Formula & Space group & Theory & Result \\
\hline
hexagonal strontium disilicide & P6/mmm & r2SCAN & spectral width of the transparent region above the lowest plasmon frequency 0.00 eV; width of the spectral range with hyperbolic behavior 0.10 eV; C* value in CIELAB colour space 35; L* colour parameter 77; redness (a*) 5; b* value 34 \\
2H-TaSe2 & P63/mmc & r2SCAN & spectral width of the transparent region above the lowest plasmon frequency 0.32 eV; width of the spectral range with hyperbolic behavior 0.23 eV; C* value in CIELAB colour space 9; L* colour parameter 60; redness (a*) -2; b* value -8 \\
trigonal Cs$_{4}$PtAu$_{3}$ & P-3m1 & r2SCAN+rVV10 & spectral width of the transparent region above the lowest plasmon frequency 0.00 eV; width of the spectral range with hyperbolic behavior 0.82 eV; C* value in CIELAB colour space 4; L* colour parameter 59; redness (a*) 4; b* value 1 \\
orthorhombic MoI$_{2}$F$_{6}$ & Fmm2 & r2SCAN & spectral width of the transparent region above the lowest plasmon frequency 0.58 eV; C* value in CIELAB colour space 7; L* colour parameter 49; redness (a*) -7; b* value 3; smallest principal plasma frequency ħω_p 0.19 eV \\
tetragonal TlPo$_{2}$ & I4/mmm & r2SCAN+rVV10 & spectral width of the transparent region above the lowest plasmon frequency 0.00 eV; width of the spectral range with hyperbolic behavior 2.34 eV; C* value in CIELAB colour space 26; L* colour parameter 85; redness (a*) -7; b* value 25 \\
rhombohedral RbSc$_{4}$Se$_{5}$ & R3m & r2SCAN+rVV10 & spectral width of the transparent region above the lowest plasmon frequency 0.00 eV; width of the spectral range with hyperbolic behavior 0.12 eV; C* value in CIELAB colour space 20; L* colour parameter 39; redness (a*) 6; b* value -19 \\
rhombohedral BaMg$_{2}$IrH$_{8}$ & R-3m & r2SCAN+rVV10 & spectral width of the transparent region above the lowest plasmon frequency 0.00 eV; width of the spectral range with hyperbolic behavior 0.00 eV; C* value in CIELAB colour space 40; L* colour parameter 45; redness (a*) 32; b* value 24 \\
monoclinic TlPbTe$_{2}$Cl$_{2}$ & P2$_{1}$/m & r2SCAN+rVV10 & spectral width of the transparent region above the lowest plasmon frequency 0.00 eV; width of the spectral range with hyperbolic behavior 2.13 eV; C* value in CIELAB colour space 45; L* colour parameter 77; redness (a*) 2; b* value 45 \\
hexagonal Na$_{2}$Ta$_{3}$O$_{6}$ & P-62m & r2SCAN+rVV10 & spectral width of the transparent region above the lowest plasmon frequency 1.89 eV; width of the spectral range with hyperbolic behavior 0.73 eV; C* value in CIELAB colour space 8; L* colour parameter 48; redness (a*) 0.00; b* value -8 \\
rhombohedral Li$_{15}$Cu$_{8}$Sn$_{6}$ & R-3m & r2SCAN & spectral width of the transparent region above the lowest plasmon frequency 0.00 eV; width of the spectral range with hyperbolic behavior 0.27 eV; C* value in CIELAB colour space 25; L* colour parameter 75; redness (a*) -6; b* value 24 \\
KCu4S3 & P4/mmm & r2SCAN+rVV10 & spectral width of the transparent region above the lowest plasmon frequency 0.24 eV; width of the spectral range with hyperbolic behavior 0.00 eV; C* value in CIELAB colour space 7; L* colour parameter 51; redness (a*) -7; b* value 2 \\
cubic BaNbO$_{3}$ & - & r2SCAN & spectral width of the transparent region above the lowest plasmon frequency 0.56 eV; width of the spectral range with hyperbolic behavior 0.00 eV; C* value in CIELAB colour space 77; L* colour parameter 49; redness (a*) 69; b* value 34 \\
rhombohedral Rb$_{2}$H & R-3m & r2SCAN+rVV10 & spectral width of the transparent region above the lowest plasmon frequency 1.25 eV; width of the spectral range with hyperbolic behavior 0.95 eV; C* value in CIELAB colour space 31; L* colour parameter 57; redness (a*) 4; b* value 31 \\
orthorhombic SrPdGa & Pnma & r2SCAN & spectral width of the transparent region above the lowest plasmon frequency 6.96 eV; width of the spectral range with hyperbolic behavior 0.00 eV; L* colour parameter 80; smallest principal plasma frequency ħω_p 3.04 eV \\
rhombohedral Rb$_{3}$Au$_{4}$ & R-3m & r2SCAN+rVV10 & spectral width of the transparent region above the lowest plasmon frequency 0.00 eV; width of the spectral range with hyperbolic behavior 0.20 eV; C* value in CIELAB colour space 10; L* colour parameter 62; redness (a*) -8; b* value -6 \\
monoclinic YSeS & P2$_{1}$/c & r2SCAN+rVV10 & spectral width of the transparent region above the lowest plasmon frequency 0.44 eV; width of the spectral range with hyperbolic behavior 0.19 eV; C* value in CIELAB colour space 18; L* colour parameter 74; redness (a*) -1; b* value 18 \\